Si-I, interstitial N atom (N_i), defect charge 0, Cs point symmetry / r²SCAN / average N–Si bond length (3 bonds of the defect N, 64-site supercell, single k-point) 1.753 Å / net spin magnetic moment 1 Bohr magnetons